Simulation summary

According to ωB97M-V/C-PCM//B3LYP-D4, Si-Ge bond breaking by H2O in the water-solvated Si(GeH₃)(OH)F-GeH₃ cluster model of SiGe (associative mechanism, in pure water, 3 extra water molecules treated explicitly) (remark: this method missed its lab check; ωB97M-V's barriers for Ge and SiGe are far above those from measured etch rates) has a Δ‡G at 25 °C (greatest increase from the reactants or any preceding local minimum) of 78.4 kJ/mol and a log10(k_Eyring/s⁻¹) per bond at 25 °C in pure water of -0.9.
According to r2SCAN, a Ga atom (neighbours O at 1.81, 1.82 and 1.83 Å; H at 1.68 Å; nearest metal Ga at 2.96 Å; 1.68 Å from the defect) at an O vacancy holding one H (charge +1; as H on metal; the missing O was bonded to 3 Ga; nearest metals Ga at 1.9 Å, Ga at 1.9 Å, Ga at 2.2 Å, Ga at 3.2 Å and Ga at 3.4 Å) in amorphous Ga2O3 (remark: not checked against measurements; a learned potential made the glass; without the cell's charged background, about 0.2 eV higher per unit of positive charge; with the core hole its sign may differ) has an initial-state Ga 1s binding energy relative to the average for gallium in the defect-free film of 0.34 eV and an initial-state contribution to the Ga 1s binding energy shift, referenced to the same atom with no defect present of 0.65 eV.
At the HSE06 level, Ga vacancy near the pseudomorphic In₀.₅Ga₀.₅As/InP(001) interface (interface 1, 2.3 Å into In₀.₅Ga₀.₅As, 4×As coordination) (remark: one site in one model; a metastable level; the defect moves or rebonds away from this site; not converged with the cell's size; this method missed its lab check; includes rebonding) shows an E_T,vert(-2→-1) − E_V(In₀.₅Ga₀.₅As) of 0.12 eV, an energy gained by relaxing the defect in charge state -1 from the geometry of charge state -2 of 0.08 eV and a 1D configuration coordinate offset ΔQ, charge states -1/-2 of 17.3 amu^½ Å.
According to r2SCAN + Kubo-Greenwood on PBEsol geometries, randomly distributed Zn_Mo substitutional defects in Mo in Im3̄m (6.0 defects per 100 lattice sites, static lattice, directionally averaged) has a residual electrical resistivity of 36.8 micro-ohm cm and a ratio of residual resistivity ρ_0 to defect content of 6.1 μΩ cm per % of sites.
At the transition-state theory on rev-vdW-DF2//r2SCAN+rVV10 level, the ligand transfer O* + MoF6 → O-MoF5* + F*, which hands F to a top Ti atom (originally bonded to 5 O) on clean (101) surface of anatase TiO₂ (cell area 1.55 nm²) (remark: not checked against measurements; a barrierless path may exist; a lower path may exist) shows a log10 of the rate in s⁻¹ at which a free site reacts over the barrier with the gas at 1 Torr, 150 °C of 1.1, a log10 of the rate in s⁻¹ at which a free site reacts over the barrier with the gas at 1 Torr, 250 °C of 1.2, a log10 of the rate in s⁻¹ at which a free site reacts over the barrier with the gas at 1 Torr, 350 °C of 1.2, a log10(k/s⁻¹) from the adsorbed state at 150 °C of 8.2, a log10(k/s⁻¹) from the adsorbed state at 250 °C of 8.9 and a log10(k/s⁻¹) from the adsorbed state at 350 °C of 9.4.
According to binary-encounter-Bethe (BEB) theory on G0W0 levels//ωB97X-D3(BJ), gaseous BHMe2 (name: dimethylborane) (remark: not checked against measurements) has an electron energy at which the ionization cross section peaks of 71 eV.
At the harmonic transition-state theory on rev-vdW-DF2 level, the reaction Hf(NH2)CpCl2* → Hf(NH2)CpCl* + Cl* on Hf/N-terminated HfN(100) (remark: this method missed its lab check on barriers; a lower minimum than the products' lies just after the saddle) shows a base-10 logarithm of the per-site reverse rate constant in s⁻¹ at 300 °C and unit coverages of 9.8.
At the G0W0@ωB97X-D3(BJ)//ωB97X-D3(BJ) level, gaseous Zn(allyl)Me (name: (allyl)(methyl)zinc) (remark: not checked against measurements) shows a binding energy of occupied level 14 counted down from the HOMO, degenerate levels counted once of 21.7 eV and a binding energy of occupied level 15 counted down from the HOMO, degenerate levels counted once of 24.5 eV.
At the r2SCAN level, the complex formed by H at an interstitial site and O-site C in ordered Hf₀.₅Zr₀.₅O₂ in Pc (O site, CN = 2 Hf + 1 Zr, ⟨d⟩ = 2.11 Å, M = 1 μB (q = 0) and 0 μB (q = -1), metastable geometry for q = -1) (remark: one charge is never the lowest (negative U); the host also self-traps holes; such energies were too low in their lab check) shows a vertical optical emission energy, defect to valence band, charge -1 before capture of 1.06 eV and a vertical photoionisation energy for hole release from charge state 0 of 3.15 eV.
At the r2SCAN level, an In atom (bonded to 5 O and 1 H; to 6 O without the defect; 2.00 Å from the defect) at an O vacancy holding two H (charge +2; as one H on metal and a hydroxyl; the missing O was bonded to 3 In; nearest metals In at 2.0 Å, In at 2.1 Å, In at 2.3 Å, Zn at 3.4 Å and In at 3.6 Å) in amorphous ternary oxide containing indium and zinc in a mole ratio of 5 to 1 (remark: not checked against measurements; a learned potential made the glass; without the cell's charged background, about 0.2 eV higher per unit of positive charge; with the core hole its sign may differ) shows an initial-state In 1s binding energy relative to the average for indium in the defect-free film of 0.39 eV and an initial-state contribution to the In 1s binding energy shift, referenced to the same atom with no defect present of 1.03 eV.
According to r2SCAN+rVV10, Te_S in free-standing monolayer Janus 2H-WSSe has a charge state with the lowest formation energy at midgap E_F of 0.00 e.
At the HSE06 level, N on Si's site near the interface of pseudomorphic Si0.75Ge0.25 on Si(001) (interface 1, 3.1 Å into Si₀.₇₅Ge₀.₂₅, 4×Si coordination) (remark: one site in one model; this method missed its lab check; includes rebonding) shows an E_T,vert(+1→0) − E_V(Si₀.₇₅Ge₀.₂₅) of 0.52 eV, an energy gained by relaxing the defect in charge state 0 from the geometry of charge state +1 of 0.41 eV and a 1D configuration coordinate offset ΔQ, charge states +1/0 of 5.6 amu^½ Å.
According to ωB97X-D3(BJ), the TS for gas-phase protolytic ligand exchange between IrCl₃ and (CH₃)₃CNH₂ forming Ir((CH₃)₃CNH)Cl₂ with release of HCl (on the S = 0 spin surface) has a H-Cl distance (forming bond) of 1.32 Å and a MBO(H···Cl) for the bond being formed of 0.86.
At the LAK on r2SCAN geometries level, an O atom (neighbours In at 2.14 Å (which has 5 O), In at 2.15 Å (4 O), In at 2.16 Å (4 O); 1.53 Å from the defect) at an O vacancy (charge +2; the missing O was bonded to 4 In; nearest metals In at 1.7 Å, In at 2.5 Å, In at 2.7 Å, In at 2.7 Å and Zn at 3.5 Å) in amorphous ternary oxide containing indium and zinc in a mole ratio of 1 to 1 (remark: such values missed their lab check; a learned potential made the glass; the structure isn't a minimum in HSE06) shows a ¹⁷O C_Q of 4.69 MHz and a quadrupole asymmetry parameter η of 0.31.
At the HSE06 on r2SCAN geometries level, an O atom (bonded to 1 Ga and 2 Zn; 2.91 Å from the defect) at an O vacancy with one H 2.9 Å away (charge -1; as H on metal; the missing O was bonded to 4 Zn; the metals nearest to the vacant site are Zn at 1.1 Å, Zn at 1.6 Å, Zn at 2.2 Å, Zn at 3.2 Å and Zn at 3.3 Å) in amorphous In-Ga-Zn oxide (In:Ga:Zn = 1:1:4) (remark: such values missed their lab check; a learned potential made the glass; metals trap two of the electrons, and in HSE06 such forms are almost never as stable as charge +1; includes a lasting rearrangement of the glass) shows a ¹⁷O C_Q of -4.97 MHz.
At the rev-vdW-DF2 level, RuCl₂(CO)₃ adsorbed on the Al/Ru termination of RuAl(110) (remark: this method missed its lab check on binding energies) shows an adsorption Gibbs free energy ΔG_ads(T, p) at T = 200 °C and p = 10 Pa, harmonic approximation of -3.40 eV, an adsorption Gibbs free energy ΔG_ads(T, p) at T = 300 °C and p = 10 Pa, harmonic approximation of -3.08 eV and an adsorption Gibbs free energy ΔG_ads(T, p) at T = 400 °C and p = 10 Pa, harmonic approximation of -2.77 eV.
According to HSE06, a Si dangling bond back-bonded to three Si atoms near the HfO₂/Si(001) interface (0.6 Å into the Si from interface 1, the upper (001) face of Si against HfO2, total charge 0, reaction: Si-H + H2O → Si-OH + H2) (remark: one path at one site in one model; an end point may not be fully relaxed; not checked against measurements) has a ΔE‡ (forward) of 1.91 eV, a back-reaction barrier, E_b,rev of 1.68 eV and an energy of reaction (final minus initial state) of 0.23 eV.
According to HSE06, Bi on Si's site next to Pt on Si's site in diamond cubic Si in Fd-3m (charge 0, spin 1/2, about Cs symmetry, nucleus: Si with 3 Si at 2.32 to 2.35 Å and 1 Pt at 2.33 Å, 2.33 Å from the atom with the most spin) (remark: the ground state is unsure; rough, as it's sensitive to the k-mesh; the isotropic part lacks core polarization) has an isotropic HFCC of ²⁹Si of -4.05 MHz and an anisotropic part b of the silicon-29 hyperfine interaction (where A∥ = a + 2b) of -7.83 MHz.
According to r2SCAN+rVV10, a C atom (in a molecule with no bond to the surface; bonded to H, 2 C and Ru; C-C 1.42 to 1.43 Å, C-Ru 2.19 Å; one of 2 alike) of intact adsorbed tricarbonyl(1,3-cyclohexadiene)ruthenium on amorphous Al2O3 with 7.2 OH per nm² (coverage 0.90 per nm²) (remark: one small patch, and a learned potential made the glass; the surface is metastable, as it has a lower form) has a bonded C–H distance of 1.08 Å and a height z (z = 0 at the top heavy atom of the adsorbate-free surface) of 2.9 Å.
According to r2SCAN, interstitial H near the interface of nitrided SiO2 on 4H-SiC(11-20) (3.7 Å into the 4H-SiC from interface 1, bonded to 1 C + 1 Si at charge +1, bonded to 3 Si at charge -1) (remark: one site in one model; a metastable level in HSE06; the same calculation in HSE06 missed its lab check) has a (+1/0) charge transition level above the VBM of 4H-SiC of 1.98 eV and a (0/-1) charge transition level above the VBM of 4H-SiC of 0.92 eV.
At the LC-ωPBE-D3(BJ)/SMD//B3LYP-D4 level, Hf-O bond breaking by OH⁻(aq) in HfO₂ modeled as a Hf(OH)F₂-OHf(OH)₃ cluster (3 additional explicit water molecules, 1 M etchant, hydrolysis) (remark: this method missed its lab check; the change with temperature is unreliable; the metal has fewer neighbors than in many solids, so may react far more easily than its film; the metal may hold too few waters; ωB97M-V's barriers on metals are below measured ones; forms with a further bridge, which can be much lower, were left out) shows a log10 k (Eyring, per bond, k in s⁻¹, 80 °C, 1 M etchant) of 3.0.
At the HSE06 ΔSCF on r2SCAN geometries level, the complex formed by a P vacancy and In-site Cd in zinc-blende InP in F4̄3m (charge 0, atom: In with 3 P at 2.61 to 2.67 Å and 1 In at 3.19 Å, 2.1 Å from the defect) (remark: such values missed their lab check, which had only other elements; one k-point can split like atoms by about 0.3 eV) shows an In 3d XPS chemical shift relative to the defect-free host of -0.01 eV.
According to ωB97M-V//r2SCAN+rVV10, the reaction AlCH3(g) + H* → AlH(CH3)* (insertion in a surface bond) at a surface Al atom on H-precovered AlN(0001) (H coverage of 3/4 monolayer, surface supercell of 1.00 nm²) (remark: not checked against measurements) has a transition-state energy relative to the adsorbed state of 1.58 eV, an energy of the transition state above the separated reactants of -1.37 eV and a reverse barrier height E_b,rev of 1.31 eV.
At the RPBE//rev-vdW-DF2 level, the reaction Ni(iPr-dad)* → Ni* + iPr-dad* on Ni/Si-terminated NiSi(111) (iPr-dad: 1,4-diisopropyl-1,4-diazabutadiene) (remark: the saddle has no imaginary mode on a rigid slab) shows a reaction barrier measured from the adsorbed reactant of 1.01 eV.